With PBEsol+D3(BJ), we obtain for PbSi2CGe2 (P3m1) (+3% biaxial strain in the (11-20) plane) a volume of 20.9 Å³/atom.
Calculations on KNaIn2Si2 (P4mm) with LDA yield a volume of 24.9 Å³/atom.